* baddeleyite-type hafnium oxide, interstitial W atom (W_i), in the q = +2 charge state: r²SCAN (remark: such values missed their lab check, which had only other elements; the frozen core may make Hf's shifts 10 to 20% too large) initial-state shift in Hf 4f core-electron binding energy (ΔCEBE) from its perfect-crystal value, for a single atom 3.4 Å from the defect center 0.51 eV